Simulation summary

crystal; symmetry; case; theory; remark; result; measured
Si2ON2; Cmc21; interstitial W; HSE06; "a lower state may be missing; spin-orbit coupling matters here, and is left out; less sure for a partly filled d or f shell; the host's gap may be too narrow; this method missed its lab check"; "triple donor level (3+/2+) above Ev 1.43 eV; triple donor level (3+/2+) below Ec 5.16 eV; acceptor level (0/-) above Ev 4.19 eV; acceptor level (0/-) below Ec 2.41 eV"; -
HfZrO4; P21; Cr on Hf's site, an ordered alloy; HSE06; "less sure for a partly filled d or f shell; the host's gap may be too narrow; this method missed its lab check"; "double acceptor level (-/2-) above Ev 4.23 eV; double acceptor level (-/2-) below Ec 1.51 eV"; -
4H-silicon carbide; -; B substitutional on C, quasi-cubic C site, spin moment 1 μB in charge state 0 and 0 μB in charge state -1; HSE06; -; "acceptor level (0/-) above Ev 0.60 eV; acceptor level (0/-) below Ec 2.54 eV"; SiC (4H, P63mc): defect level above the valence band 647 meV (for B, acceptor, hexagonal site, photoluminescence), defect level above the valence band 0.3 eV (for B, acceptor)
Ta substitutional at the Mo site of freestanding single-layer 2H-MoS₂; -; -; rev-vdW-DF2; such values missed their lab check; "donor level (+/0) above Ev -0.27 eV; donor level (+/0) below Ec 2.00 eV; vacuum-referenced (+1/0) charge transition level -6.43 eV; acceptor level (0/-) above Ev 0.50 eV; acceptor level (0/-) below Ec 1.23 eV; vacuum-referenced (0/-1) charge transition level -5.66 eV"; -
isolated Ni adatom on an unsupported hBN monolayer; -; -; r2SCAN+rVV10 + spin-orbit coupling; such values missed their lab check; "donor level (+/0) above Ev 0.95 eV; vacuum-referenced (+1/0) charge transition level -5.09 eV; acceptor level (0/-) above Ev 4.11 eV; vacuum-referenced (0/-1) charge transition level -1.93 eV"; -
an extra Ga atom in organosilicate glass (SiCOH) with one methyl group to three Si; -; mean over cells' lowest sites; DD-PBE0 on r2SCAN geometries; "not checked against measurements; the glass is a bond-switching model"; "double donor level (2+/+) above Ev 2.32 eV; donor level (+/0) above Ev 6.82 eV"; -
α-aluminum fluoride; R3̄c, #167; interstitial Ta atom; G₀W₀@r2SCAN + r2SCAN relaxation energies; "a lower state may be missing; spin-orbit coupling matters here, and is left out; less sure for a partly filled d or f shell; a charge may not be stable; the host's gap may be too narrow; not converged with the cell's size; not checked against measurements"; "acceptor level (0/-) above Ev 11.24 eV; double acceptor level (-/2-) above Ev 11.21 eV"; -
Y on W's site in free-standing monolayer 2H-WS2; -; -; rev-vdW-DF2; such values missed their lab check; "double acceptor level (-/2-) above Ev 1.88 eV; double acceptor level (-/2-) below Ec -0.02 eV; vacuum-referenced (-1/-2) charge transition level -4.04 eV"; -
HfO2; Pca21; interstitial Cu; HSE06; "a lower state may be missing; the carriers may be the host's own; less sure for a partly filled d or f shell; a charge may not be stable; the host's gap may be too narrow; this method missed its lab check"; "triple donor level (3+/2+) above Ev 0.31 eV; triple donor level (3+/2+) below Ec 5.77 eV"; -
α-quartz silica; -; vacancy on the O sublattice next to a S substitutional on O, total magnetic moment 1 μB for q = -1 and 0 μB for q = -2, metastable configuration at q = -1; r2SCAN; "the same atoms are lower as another defect; it has rearranged away from the named sites; this method missed its lab check"; "double acceptor level (-/2-) above Ev 6.11 eV; double acceptor level (-/2-) below Ec 0.49 eV"; -
zircon-type hafnium silicate; -; Ge substitutional on Hf, energetically preferred configuration in each charge state; r2SCAN; not checked against measurements; "transition level (0/2-) above Ev 3.19 eV; pressure coefficient of the (0/-2) transition level relative to the valence band maximum 61 meV/GPa; pressure coefficient of the energy separation from the (0/-2) level up to the CBM -36 meV/GPa"; -
wurtzite aluminum nitride; -; Ca substitutional on Al; DD-RSH-CAM; "a lower state may be missing; this method missed its lab check"; "double donor level (2+/+) above Ev 0.48 eV; double donor level (2+/+) below Ec 5.91 eV; donor level (+/0) above Ev 1.15 eV; donor level (+/0) below Ec 5.25 eV; acceptor level (0/-) above Ev 1.69 eV; acceptor level (0/-) below Ec 4.70 eV"; -
added Al atom in a-SiOCN (11% H); -; ensemble mean over amorphous models, lowest-energy site in each; DD-PBE0 on r2SCAN geometries; "not checked against measurements; the glass is a bond-switching model"; "transition level (3+/+) above Ev 2.03 eV; donor level (+/0) above Ev 4.46 eV"; -
wurtzite cadmium sulfide; -; Sb substitutional on S; HSE06; not checked against measurements; "transition level (3+/+) above Ev 0.60 eV; transition level (3+/+) below Ec 1.62 eV; donor level (+/0) above Ev 0.62 eV; donor level (+/0) below Ec 1.60 eV; acceptor level (0/-) above Ev 1.28 eV; acceptor level (0/-) below Ec 0.95 eV"; -
C-type yttrium oxide; -; W substitutional on Y, lattice site of multiplicity 8 and Wyckoff letter a, bonded to 6 O, bond lengths averaging 2.28 Å; r2SCAN with HSE06 band edges; "spin-orbit coupling matters here, and is left out; less sure for a partly filled d or f shell; the host's gap may be too narrow"; "triple donor level (3+/2+) above Ev 2.73 eV; triple donor level (3+/2+) below Ec 2.92 eV; double donor level (2+/+) above Ev 3.54 eV; double donor level (2+/+) below Ec 2.11 eV; donor level (+/0) above Ev 4.04 eV; donor level (+/0) below Ec 1.62 eV"; -
C; Fd-3m; As on C's site next to N on C's site, in its lowest form at each charge; HSE06; the pair may not be bound; "double donor level (2+/+) above Ev 2.36 eV; pressure coefficient of the (+2/+1) transition level relative to the valence band maximum 10 meV/GPa; pressure coefficient of the energy separation from the (+2/+1) level up to the CBM -5 meV/GPa"; -
2H-molybdenum ditelluride; -; N substitutional on Te; r2SCAN+rVV10 with HSE06 band edges; this method missed its lab check; "acceptor level (0/-) above Ev 0.35 eV; acceptor level (0/-) below Ec 0.84 eV"; -
t-zirconia; -; interstitial Cr atom; r2SCAN with HSE06 band edges; "a lower state may be missing; less sure for a partly filled d or f shell; an unsure finite-size correction; the host's gap may be too narrow"; "transition level (5+/4+) above Ev 1.41 eV; transition level (5+/4+) below Ec 4.29 eV; transition level (4+/3+) above Ev 1.74 eV; transition level (4+/3+) below Ec 3.97 eV"; -
free-standing 1T-SnS₂ monolayer with Al at the S site; -; -; r2SCAN+rVV10 + spin-orbit coupling; "the same atoms are lower as another defect; such values missed their lab check"; "acceptor level (0/-) above Ev 1.92 eV; acceptor level (0/-) below Ec 0.04 eV; vacuum-referenced (0/-1) charge transition level -5.19 eV; double acceptor level (-/2-) above Ev 2.59 eV; double acceptor level (-/2-) below Ec -0.63 eV; vacuum-referenced (-1/-2) charge transition level -4.52 eV"; -
an extra In atom in porous organosilicate glass (SiCOH) with two methyl groups to three Si; -; mean over cells' lowest sites; HSE06 on r2SCAN geometries; "not checked against measurements; the glass is a bond-switching model"; donor level (+/0) above Ev 4.91 eV; -
an extra Mo atom in amorphous HfAl2O5; -; mean over cells' lowest sites; HSE06 on r2SCAN geometries; "not checked against measurements; a learned potential made the glass"; "transition level (5+/3+) above Ev 2.40 eV; triple donor level (3+/2+) above Ev 3.43 eV; transition level (2+/0) above Ev 4.25 eV"; -
InGaZnO4; P2/m; F on O's site next to interstitial F, with its cations ordered, in its lowest form at each charge; HSEsol; not checked against measurements; "double donor level (2+/+) above Ev 0.03 eV; pressure coefficient of the (+2/+1) transition level relative to the valence band maximum -17 meV/GPa; pressure coefficient of the energy separation from the (+2/+1) level up to the CBM 40 meV/GPa"; -
cubic lanthanum oxide; -; Bi substitutional on La, lattice site of multiplicity 8 and Wyckoff letter a, bonded to 6 O, bond lengths averaging 2.45 Å; DD-RSH-CAM; "spin-orbit coupling matters here, and is left out; r2SCAN misplaces the host's 4f levels; the host's gap may be too wide"; "transition level (2+/0) above Ev 2.62 eV; transition level (2+/0) below Ec 3.58 eV; transition level (0/2-) above Ev 4.71 eV; transition level (0/2-) below Ec 1.49 eV"; -
wurtzite indium nitride; -; Co substitutional on In; HSE06; "an unsure finite-size correction; less sure for a partly filled d or f shell; a charge may not be stable; this method missed its lab check"; "donor level (+/0) above Ev 0.08 eV; donor level (+/0) below Ec 0.59 eV"; -